Computed values

Task: estimate the r2SCAN+rVV10 result for the etch step (*Si)(*SiH)Si(OH)2 + OH(g) → Si-O-Si, with the radical bridging the two atoms whose bond has parted (OH• breaking the Si-Si chain bond; once the site has reacted with 1 H2O) on Si(110) covered by 1 ML H (one per top Si atom) (1.25 nm² cell) (remark: not checked against measurements).
Answer: reaction energy relative to the separated reactants -2.53 eV